VSiSb in P4/nmm, on the lattice of NbSiSb by LDA -> density of states within about 0.2 eV of the Fermi level 0.352 states/eV per atom